Simulation summary

crystal, symmetry, system, theory, result
HfBeSi, P-6m2, -, r2SCAN+rVV10, net spin moment 0.0 μB per atom
Zr4WGe3, P-31m, (0001) surface, r2SCAN meta-GGA, workfunction 3.1 eV
Cs6Al4O10, "Imm2, No. 44", -, r2SCAN meta-GGA, rigidity modulus 10 GPa; elastic modulus (E) 27 GPa
CdCu, "Pm-3m, No. 221", -, r2SCAN+rVV10, average volume per atom 15 Å3/atom